Simulation summary

We ran transition-state theory on rev-vdW-DF2//r2SCAN+rVV10 on the reaction MoCl5 → MoCl4* + Cl* at a full inhibitor layer of pyrrole (bound by pyrrole + OH* → C4H4N* + H2O; 2.7 per nm²) on a-Al2O3 with a surface OH coverage of 7.2 per nm² (1.11 nm² slab cell, gas phase at 10 Pa) (remark: not checked against measurements; one patch of a glass that a learned potential made; the slab has a lower form; with estimated vibrations) and found that its lg(k/s⁻¹) for the reaction starting from the adsorbed state, 400 °C is 5.3.
We ran PBE0-D3(BJ)/SMD//B3LYP-D4 on the aqueous cleavage of the Si-P bond of SiH2(OH)-PH2 (a cluster model of phosphorus-doped silicon) by water (3 further explicit waters, in pure water, associative path) (remark: this method missed its lab check) and found that its ΔG‡ at 25 °C (maximum rise in G from the reactants or any prior minimum) is 88.8 kJ/mol and its log10 of the per-bond transition state theory rate in s⁻¹ at 25 °C in pure H2O is -2.8.
We ran rev-vdW-DF2//r2SCAN+rVV10 on the ligand transfer F* + SiCl4 → Cl* + SiFCl3, which hands Cl to the added Al atom (originally bonded to 5 F; already with 2 Cl in place of as many F) on (01-12) face of α-AlF3 after addition of one AlF3 formula unit (cell area 1.92 nm²) (remark: r2SCAN+rVV10 missed its lab check on barriers; a higher saddle may lie on the way; other bonds change too; the barrier may be largely the molecule's release from another site) and found that its transition-state energy relative to the adsorbed products is 0.77 eV.
When gaseous Ru(allyl)(CO) (name: (allyl)(carbonyl)ruthenium) is calculated with ωB97M-V//ωB97X-D3(BJ) (remark: a ground state's spin is unsure; spin-contaminated), the energy of the relaxed anion relative to the anion at the neutral geometry is -0.09 eV.